Calculated properties

When Cd-site Pd in stannite Cu2CdSnTe4 (1 in 4) is calculated with DFT (LDA), the calculated highest occupied to lowest unoccupied eigenvalue gap is 0.000 eV.

When a neutral Ru-on-Rh antisite in RuRh2Ga3 (P4/mmm) (24-atom cell, from the pure elements) is calculated with PET-OMat-S (machine-learned potential), the formation energy is 0.7 eV.

We ran DFT-PBEsol on CoAl3 (Cmcm) and found that its DOS within ~0.4 eV of E_F is 0.338 states/eV per atom.

When the (110) surface of ScHfIrCo (F-43m) (9.0 Å film) is calculated with DFT-HSE06, the magnetic moment per atom is 0.2 μ_B/atom.